monoclinic hafnium oxide, tellurium atom occupying an oxygen lattice site, on the O site with 3 Hf neighbours at a mean 2.08 Å, net spin 0 μB at charge +2 and 1 μB at charge +1 by DD-r2SCAN + one-dimensional multiphonon theory with HSE06 coupling (remark: it has rearranged away from the named sites; a lower electronic state was found; one charge is never the lowest (negative U); from an extrapolated curve; other routes probably dominate; depends on where the coupling is taken; such values missed their lab check badly, and real capture can be far faster) -> direct multiphonon capture cross-section at 300 K (electron capture at charge +2) 4.3e-21 cm²
H impurity at the hcp Ru (10-11)[1-210] symmetric tilt GB, 1.52 solute atoms per nm² by PBEsol (remark: the same calculation in r2SCAN missed its lab check) -> segregation energy from its most stable site in bulk Ru (negative if bound) (most stable site) -0.07 eV
amorphous InGaZnO4 with a low mass density of 5.53 g cm⁻³, Zn atom (bonded to 4 O; 3.44 Å from the defect) at an O vacancy (charge +2; the missing O was bonded to 1 In, 1 Ga and 1 Zn; nearest metals Zn at 2.4 Å, In at 2.5 Å, Ga at 2.7 Å, Zn at 3.0 Å and In at 3.2 Å) by HSE06 on r2SCAN geometries (remark: such values missed their lab check; a learned potential made the glass) -> quadrupole coupling C_Q of ⁶⁷Zn 8.5 MHz
bare W(110), reaction CH3O3S* + H2 → MeSO3H + H* at a full inhibitor layer of methanesulfonic acid (bound by MeSO3H → CH3SO3* + ½ H2; 6.1 per nm²), 1.48 nm² cell by optB88-vdW//r2SCAN+rVV10 (remark: r2SCAN+rVV10 missed its lab check on layers' densities and losses) -> reaction energy (from the separated reactants to the adsorbed products) 0.68 eV, reaction energy (from the separated reactants to the separated products) 1.34 eV, desorption energy of the gaseous product 0.66 eV
Al0.75Sc0.25N in the flat-layer P6_3/mmc-type hexagonal structure (planarity imposed), cation sites 18.8% occupied by Ti and 6.25% vacant for charge neutrality, stress-free, one quasi-random Al24Sc12Ti9N48 cell by r2SCAN (remark: not checked against measurements) -> lattice constant a 3.436 Å, lattice constant c 4.297 Å
amorphous In-Zn oxide (In:Zn = 1:5), In atom (bonded to 5 O; 2.80 Å from the defect) at interstitial H (charge -1; as a hydroxyl; nearest metals Zn at 2.3 Å, Zn at 2.4 Å, Zn at 2.4 Å, Zn at 2.5 Å and In at 2.8 Å) by LAK on r2SCAN geometries (remark: such values missed their lab check, which had only other elements; a learned potential made the glass; it may ionize in a larger cell; metals trap two of the electrons, and in HSE06 such forms are almost never as stable as charge +1) -> quadrupole coupling C_Q of ¹¹⁵In 107 MHz
gas-phase DEA pathway of C3F6 with C2F3⁻ as the ionic fragment and CF3 as the neutral fragment, parent molecule: hexafluoropropene by r2SCAN-D4//ωB97X-D3(BJ) (remark: not checked against measurements) -> thermochemical threshold energy at 0 K 2.27 eV
non-crystalline In–Ga–Zn oxide with [In]:[Ga]:[Zn] = 5:1:3, Zn atom (bonded to 4 O; 3.94 Å from the defect) at an O vacancy holding one H (charge +1; as H on metal; the missing O was bonded to 2 In, 1 Ga and 1 Zn; nearest metals Ga at 2.0 Å, In at 2.3 Å, In at 2.5 Å, Zn at 2.5 Å and In at 3.4 Å) by r2SCAN (remark: such values missed their lab check; a learned potential made the glass) -> quadrupole coupling C_Q of ⁶⁷Zn 23.2 MHz, field-gradient asymmetry η 0.70